DFT results

(100)-oriented Ba<sub>3</sub>InP<sub>3</sub> surface in Pnma, #62, outermost layer P, subsurface Ba, from the bulk band edges; HSE06; ionisation energy 3.04 eV
cubic antiperovskite Ca<sub>3</sub>NP, nitrogen vacancy defect; DD-RSH-CAM (remark: further charges may be stable; The perfect crystal gains by a distortion that a defect or a carrier set off in another calculation, so it is probably unstable at 0 K, and these numbers are for the undistorted form); (+2/+1) charge transition level above the VBM 0.92 eV; (+2/+1) charge transition level below the CBM 0.93 eV; (+1/0) charge transition level above the VBM 1.85 eV; (+1/0) charge transition level below the CBM 0.00 eV